Computed values

Zr$_{6}$CoIn$_{2}$ (P$\bar{6}$2m), neutral Co vacancy (V$_\text{Co}$), Co-rich; DFT-r2SCAN; formation energy E$_{f}$ 1.64 eV
theta-Fe$_{4}$Al$_{13}$, neutral Al vacancy (V$_\text{Al}$), site 2a at 0 0 0, Al-rich; DFT-r2SCAN; formation energy E$_{f}$ 1.14 eV
Ta$_{3}$C$_{2}$ (R$\bar{3}$m), neutral C vacancy (V$_\text{C}$), C-rich; DFT-r2SCAN; formation energy E$_{f}$ 1.49 eV
BaHfN2 (P4/nmm), neutral N vacancy, site 2c at 0.25 0.25 0.68, N-rich; DFT-r2SCAN; formation energy E$_{f}$ 3.60 eV
La3AgSnS7 (P63), neutral Sn vacancy, Sn-rich; DFT-r2SCAN (remark: ends as S on Sn's site beside a vacancy of S); formation energy E$_{f}$ 3.77 eV
Bi4O7 (P-1), neutral O vacancy, site 2i at 0.29 0.05 0.44, O-rich; DFT-r2SCAN; formation energy E$_{f}$ 0.91 eV
Y$_{3}$Ag$_{3}$Ga$_{8}$ (Immm), neutral Ga vacancy (V$_\text{Ga}$), site 8l at 0 0.28 0.14, Ga-rich; DFT-r2SCAN; formation energy E$_{f}$ 0.91 eV
Ti2InN (P63/mmc), neutral Ti vacancy, Ti-rich; DFT-r2SCAN; formation energy E$_{f}$ 2.50 eV
Ca$_{3}$Sc$_{2}$Ge$_{3}$O$_{12}$ garnet, neutral O vacancy (V$_\text{O}$), O-rich; DFT-r2SCAN; formation energy E$_{f}$ 4.44 eV
Sc$_{6}$FeTe$_{2}$ (P$\bar{6}$2m), neutral Sc vacancy (V$_\text{Sc}$), site 3f at 0.39 0 0, Sc-rich; DFT-r2SCAN; formation energy E$_{f}$ 1.32 eV
SrGa$_{4}$O$_{7}$ (C2/c), neutral Ga vacancy (V$_\text{Ga}$), site 8f at 0.12 0.44 0.76, Ga-rich; DFT-r2SCAN; formation energy E$_{f}$ 8.58 eV
Ru2Sn3 (P-4c2), neutral Ru vacancy, site 2a at 0 0 0.25, Ru-rich; DFT-r2SCAN; formation energy E$_{f}$ 1.47 eV
Ni2Ga3 (P-3m1), neutral Ga vacancy, site 2d at 1/3 2/3 0.64, Ga-rich; DFT-r2SCAN (remark: ends as Ni on Ga's site beside a vacancy of Ni); formation energy E$_{f}$ 2.04 eV
Cs$_{3}$In$_{2}$Cl$_{9}$ (R$\bar{3}$c), neutral Cs vacancy (V$_\text{Cs}$), Cs-rich; r2SCAN+rVV10; formation energy E$_{f}$ 6.55 eV
Sc$_{5}$Hf$_{3}$N$_{8}$ (R$\bar{3}$m), neutral Sc vacancy (V$_\text{Sc}$), site 9d at 0.5 0 0.5, Sc-rich; DFT-r2SCAN; formation energy E$_{f}$ 3.95 eV
GeNb$_{3}$O$_{6}$ (P6$_{3}$/mcm), neutral Ge vacancy (V$_\text{Ge}$), Ge-rich; DFT-r2SCAN (remark: Another defect let the crystal relax to a form that is 14 meV per atom lower, so the crystal is unstable at 0 K, and these numbers are for the undistorted form); formation energy E$_{f}$ 0.29 eV
La$_{4}$PdO$_{7}$ (C2/m), neutral O vacancy (V$_\text{O}$), site 4i at 0.37 0 0.3, O-rich; DFT-r2SCAN (remark: Another defect let the crystal relax to a form that is 3 meV per atom lower, so the crystal is unstable at 0 K); formation energy E$_{f}$ 2.15 eV
Sc$_{7}$Si$_{2}$Te$_{2}$ (Imm2), neutral Si vacancy (V$_\text{Si}$), Si-rich; DFT-r2SCAN; formation energy E$_{f}$ 3.04 eV
La$_{6}$HfO$_{12}$ (R$\bar{3}$), neutral O vacancy (V$_\text{O}$), site 18f at 0.04 0.23 0.4, O-rich; DFT-r2SCAN; formation energy E$_{f}$ -0.62 eV
YPdSn (Pnma), neutral Y vacancy, Y-rich; DFT-r2SCAN; formation energy E$_{f}$ 3.39 eV
Pd3Bi2S2 (C2/m), neutral Pd vacancy, site 4g at 0 0.22 0, Pd-rich; DFT-r2SCAN; formation energy E$_{f}$ 0.90 eV
BiTeO$_{4}$ (C2), neutral Te vacancy (V$_\text{Te}$), site 4c at 0.23 0.63 0.64, Te-rich; DFT-r2SCAN; formation energy E$_{f}$ 5.95 eV
AgScP$_{2}$S$_{6}$ (P$\bar{3}$1c), neutral P vacancy (V$_\text{P}$), P-rich; r2SCAN+rVV10; formation energy E$_{f}$ 3.20 eV
Sc5Ge4 (Pnma), neutral Ge vacancy, site 8d at 0.22 0.04 0.03, Ge-rich; DFT-r2SCAN; formation energy E$_{f}$ 2.26 eV
Mn$_{3}$As (Cmcm), neutral As vacancy (V$_\text{As}$), As-rich; DFT-r2SCAN; formation energy E$_{f}$ 3.16 eV
c-In$_{2}$O$_{3}$, neutral O vacancy (V$_\text{O}$), O-rich; DFT-r2SCAN; formation energy E$_{f}$ 4.04 eV
Ca$_{6}$SnO$_{8}$ (Fm$\bar{3}$m), neutral O vacancy (V$_\text{O}$), site 24e at 0.22 0 0, O-rich; DFT-r2SCAN; formation energy E$_{f}$ 5.31 eV
SrSiO3 (P-1), neutral Sr vacancy, site 2i at 0.41 0.77 0.35, Sr-rich; DFT-r2SCAN; formation energy E$_{f}$ 10.55 eV
Ca$_{3}$Pd$_{4}$As$_{4}$ (Immm), neutral Pd vacancy (V$_\text{Pd}$), site 4i at 0 0 0.25, Pd-rich; DFT-r2SCAN; formation energy E$_{f}$ 1.00 eV
Heusler ScPd$_{2}$Al, neutral Pd vacancy (V$_\text{Pd}$), Pd-rich; DFT-r2SCAN; formation energy E$_{f}$ 1.51 eV
Ba$_{2}$Zn$_{2}$As$_{2}$O (P6$_{3}$/mmc), neutral O vacancy (V$_\text{O}$), O-rich; DFT-r2SCAN; formation energy E$_{f}$ 4.30 eV
CoFeRh$_{4}$S$_{8}$ (F$\bar{4}$3m), neutral Co vacancy (V$_\text{Co}$), Co-rich; DFT-r2SCAN; formation energy E$_{f}$ 1.24 eV